## monoclinic intermetallic Sr2Cu2Au in #12
r²SCAN results
interband imaginary permittivity ε″ at 3 eV: 6.5
interband imaginary permittivity ε″ at 5 eV: 2.7

## Bi6GeTe10 in R-3m
r²SCAN+rVV10 results
dE_g/dP: -130 meV/GPa
theoretical change in band gap per unit volumetric strain: 3.82 eV
theoretical rate of change of the minimum vertical gap with the natural logarithm of volume: 3.82 eV
bulk modulus: 29.3 GPa

## SrPdCuSi2 in I-4m2
r²SCAN results
G: 51.9 GPa
Young's modulus: 132 GPa
lateral contraction ratio ν: 0.28
density ρ: 5.82 g cm⁻³
bulk modulus: 98.3 GPa
universal anisotropy index (5G_V/GR + KV/KR − 6): 0.20

## tetragonal intermetallic ScMn3Pt12 in #123
r²SCAN results
ρλ product along the least favorable axis: 11.9 ×10⁻¹⁶ Ω m²
transport spin polarization Pt: 12 %

## VRuIr in Cmcm
r²SCAN results
ρλ product along the least favorable axis: 10.9 ×10⁻¹⁶ Ω m²

## monoclinic intermetallic BaNiIn in #11
r²SCAN+rVV10 results
reflectance at 450 nm: 44 %
reflectance at 550 nm: 52 %
reflectance at 633 nm: 50 %
reflectance at 650 nm: 50 %

## trigonal V10Si6P in #162
r²SCAN results
ρλ product along the least favorable axis: 19.1 ×10⁻¹⁶ Ω m²
transport spin polarization Pt: -19 %

## orthorhombic yttrium telluride YTe2 in #71
r²SCAN+rVV10 results
reflectance at 450 nm: 27 %
reflectance at 550 nm: 27 %
reflectance at 633 nm: 40 %
reflectance at 650 nm: 41 %